Calculated properties

surface reaction HCOOH_ads → COOH_ads + H_ads on Mo(110) with 5.3 × 10¹⁴ cm⁻² of preadsorbed Br, 1.12 nm² cell by harmonic transition-state theory on RPBE//rev-vdW-DF2 (remark: the layer rearranges into a higher form than its reference, and a lower one may exist; the barrier may be too high, as the path starts above the reactants' lowest state) -> log10 of the reverse rate coefficient in s⁻¹ per surface site at 300 °C, for unit coverages of the reacting species 5.2